Calculated properties

Compound & Symmetry & System & Method & Remark & Result \\
\hline
InGaZnO$_4$ in a low-density amorphous state at 4.75 g/cm³ & - & O atom (of a hydroxyl; neighbours In at 2.13 Å (which has 5 O), In at 2.14 Å (6 O); H at 0.965 Å; 0.96 Å from the defect) at interstitial H (charge +1; as a hydroxyl; nearest metals In at 2.6 Å, In at 2.7 Å, Zn at 3.0 Å, Zn at 3.6 Å and Zn at 3.8 Å) & LAK ΔSCF on r²SCAN geometries & a learned potential made the glass; without the cell's charged background, about 0.2 eV higher per unit of positive charge & core-electron binding energy shift ΔCEBE of O 1s from the O mean in the defect-free film 2.11 eV \\
tetragonal CuAl$_2$ & I4/mcm & randomly placed Al vacancies, 6.2 defects per 100 lattice sites, i.e. 9% of the Al sublattice, static lattice, directionally averaged & LDA + Kubo-Greenwood on PBEsol geometries & not checked against measurements & residual electrical resistivity 25.0 μΩ·cm; residual resistivity per unit defect concentration 4.0 μΩ cm per % of sites \\
amorphous Ga$_2$O$_3$ & - & H atom (nearest O at 0.996 and 2.70 Å; its O has Ga at 1.91 Å (which has 5 O), Ga at 2.02 Å (6 O), Ga at 2.33 Å (5 O)) at interstitial H (charge 0; as a hydroxyl; nearest metals Ga at 2.1 Å, Ga at 2.5 Å, Ga at 2.6 Å, Ga at 3.0 Å and Ga at 3.0 Å) & DFT-r2SCAN & a learned potential made the glass; it may ionize in a larger cell; this form is never the stable one in HSE06 & s contribution to the local spin moment in the PAW sphere 0.001 electrons \\
gas-phase DEA reaction MoBr$_3$ + e⁻ → MoBr$_2$ + Br⁻ & - & - & B2GP-PLYP-D3(BJ)//ωB97X-D3(BJ) & not checked against measurements & thermochemical threshold at 0 K 0.19 eV \\
N on O's site in amorphous In-Ga-Zn oxide (In:Ga:Zn = 1:1:2) & - & mean over sites & HSE06 (relaxed in HSE06) & a learned potential made the glass; not checked against measurements, and a related check on crystals missed & effective U parameter (correlation energy) 0.04 eV \\
Cl-passivated Si(001)-(2×1) with rebonded SB step edges & - & reaction Ge2H6(g) + Cl* → GeH3* + GeH3Cl(g) (exchange with a surface group; the two bonds swap partners) at a surface Si atom that is rebonded to a step, 4.73 nm² surface cell & HSE06-D3(BJ)//r²SCAN+rVV10 & not checked against measurements; other bonds change too; the product isn't quite the equation's & E$_a$,rev (from adsorbed products) 0.78 eV \\
clean W(110) & - & Cl atom (bonded to 3 W of the surface) of reacted ClF3 (split into Cl (on W) and 3 × F (on W)), 0.88 nm⁻² coverage & RPBE ΔSCF on r²SCAN+rVV10 geometries & not checked against measurements; other products may be lower & XPS chemical shift of Cl 2p3/2 vs. Cl bonded to 3 F in ClF$_3$(g) (adsorbate-free surface work function added) -8.13 eV \\
S atom elimination from MoOS$_2$ upon gas-phase electron capture to leave the MoOS⁻ anion & - & - & CCSD(T)//ωB97X-D3(BJ) & not checked against measurements; some of this molecule's thresholds have a large triples correction & thermochemical threshold at 0 K 1.93 eV \\
isolated Rh adatom at an Sb-alloyed A-type step edge on Rh(111) (Sb in alternate edge sites) & - & - & transition-state theory on RPBE with PBEsol's prefactor & the same calculation in r2SCAN+rVV10 missed its lab check on barriers; the adatom is metastable, as it's lower once it enters or rearranges the surface; the added element's arrangement is assumed & hop frequency per pathway along the bottom of the step at 25 °C 790 s⁻¹; hop frequency per pathway along the bottom of the step at 100 °C 71000 s⁻¹; hop frequency per pathway along the bottom of the step at 250 °C 1.2e+07 s⁻¹; hop frequency per pathway along the bottom of the step at 400 °C 2.1e+08 s⁻¹ \\
wurtzite-type Al$_{0.67}$Sc$_{0.33}$N doped with silicon on 2.08% of the cation sites and carbon on 2.08% of the anion sites & - & zero pressure, one Al$_{31}$Sc$_{16}$SiCN$_{47}$ SQS & DFT-HSE06 & this method missed its lab check & theoretical energy gap (counting any defect levels) 3.70 eV \\
reaction cymene* → cyclo[C(CH(CH3)2)CHCHC(CH2)CHCH]* + H* on Ru(0001) & - & cymene: p-cymene & optB88-vdW//rev-vdW-DF2 & not checked against measurements & ΔE$_r$ (each adsorbed species calculated separately) -0.52 eV \\
one Sn atom on a perfect, vacancy-free 1H-WS$_2$ ML sheet (freestanding) & - & as adsorbed, periodic sheet model with 81 atoms & r²SCAN+rVV10 & - & top filled electronic level, measured from the vacuum level on the side where the atom sits -4.63 eV; E$_{LUMO}$ − E$_{vac}$ (atom side) -3.92 eV \\
an adlayer of CO on Si-terminated IrSi(011) (axes b < a < c) & - & 1.57 nm² cell & r²SCAN+rVV10//rev-vdW-DF2 & not checked against measurements; lies above a mixture of thinner and denser layers in rev-vdW-DF2 & ΔE$_{ads}$ per adsorbate (mean, 6.4 nm^-2, negative = exothermic) -1.40 eV; ΔE$_{ads}$ per adsorbate (mean, 7.6 nm^-2, negative = exothermic) -1.30 eV \\
oxygen vacancy near the a-Al$_2$O$_3$/a-SiO$_2$ interface & - & interface 1, depth 1.2 Å into a-Al$_2$O$_3$, 3 aluminum neighbors & DFT-HSE06 & one site in one model; a metastable level; a nearby site is lower; a lower state of another sort isn't counted; includes a wider rearrangement of the stack; a lower structure may be missing; this method missed its lab check; includes rebonding & charge transition level above the a-Al$_2$O$_3$ VBM for +1 → +2, at the fixed geometry of the initial charge state 1.37 eV; reorganisation energy released in charge state +2 after vertical charge transition from +1 2.44 eV; ΔQ (+2/+1) 15.1 amu^½ Å \\
hydroxylated m-ZrO$_2$($\bar{1}$11) surface (4.5 bridging OH/nm²) & - & tetrakis(dimethylamido)zirconium adsorbed on a full inhibitor layer of bis(dimethylamino)dimethylsilane (bound by SiMe2(NMe2)2 + H* → SiC4H12N* + C2H7N; 2.3 per nm²), 1.33 nm² supercell & r²SCAN+rVV10 & the reference layer relaxed to a lower form & smallest separation between an N atom of the molecule and an H atom of an inhibitor 2.51 Å; height of the precursor's Zr relative to the undisturbed layer's topmost non-H atom 3.4 Å; net QTAIM (Bader) charge of the adsorbed species 0.01 e \\
single F-for-O substitution in an amorphous oxide with cation composition In:Ga:Zn = 2:1:3 & - & oxygen site, original nearest neighbors: Ga 1.87 Å, Zn 1.97 Å, Zn 2.02 Å, Zn 2.20 Å & HISS & a learned potential made the glass; not checked against measurements; one site in one model & reaction energy ΔE for V_O (charge 0) + ½F$_2$ → filled site (charge +1) with E$_F$ at the conduction band minimum (negative if favourable) -5.20 eV; reaction energy ΔE for V_O (charge +2) + ½F$_2$ → filled site (charge +1) with E$_F$ at the conduction band minimum (negative if favourable) -4.78 eV \\